Simulation summary

compound  symmetry  system  method  remark  result  measured
rhombohedral Sc2AsPO6  R3m  -  HSE06  -  calculated energy gap 5.0 eV  -
rock-salt PbTe  Fm-3m  +2.4% uniaxial strain along [111]  DD-RSH-CAM  -  calculated Eg (direct) 1.019 eV  unstrained PbTe (rocksalt, Fm-3m): smallest direct gap 0.32 eV (300 K, direct)
cubic Laves phase NbCo2  -  +3% strain applied along the [111] axis  PBEsol  without LO-TO splitting  maximum zone-center phonon frequency (no LO-TO splitting) 362 cm^-1  -
tetragonal CaSn2Bi  P4/mmm  -  HSE06  -  mean atomic volume 28 Å³ per atom  -